Computed values

According to PBEsol, FeMnO6Sb2 [R3] (+3% axial strain in the [0001] direction) (remark: doubtful) has a density of states within about 0.2 eV of the Fermi energy of 0.320 states/eV per atom, a spin polarization ratio near the Fermi energy of -100 %, a largest local spin magnetic moment μ_spin of 3.653 μ_B and an elastic strain energy of 2.359 meV/atom.
According to LDA, ordered CdSe0.5Te0.5 [P4/nmm] (initially P4/nmm) has a density of states within about 0.2 eV of the Fermi energy of 0.382 states/eV per atom.
According to PBEsol, L10 PdZn [P4/mmm] has a density of states within about 0.2 eV of the Fermi energy of 0.211 states/eV per atom and a mean carrier speed at the Fermi energy of 11.49 10⁵ m/s.
According to PBEsol, CGe2PbSi2 [Imm2] (same cell size and shape as SnSi2CGe2) has a density of states within about 0.2 eV of the Fermi energy of 0.033 states/eV per atom.
According to LDA, CoFeSi4 [R-3m] has a density of states within about 0.2 eV of the Fermi energy of 0.587 states/eV per atom.
According to PBEsol, CGe2Si [Pmm2] has a density of states within about 0.2 eV of the Fermi energy of 0.151 states/eV per atom.
At the r²SCAN level, ordered Hf0.4Zr0.2Ti0.4N [Imm2] (+1.6% biaxial strain parallel to (100)) shows a density of states within about 0.2 eV of the Fermi energy of 0.397 states/eV per atom, an elastic strain energy of 9.489 meV/atom and a mean in-plane normal stress in the tension-positive convention of 8.697 GPa.
At the WC level, S2Se2TaW [P3m1] (+3% biaxial strain parallel to (0001)) shows a density of states within about 0.2 eV of the Fermi energy of 0.434 states/eV per atom.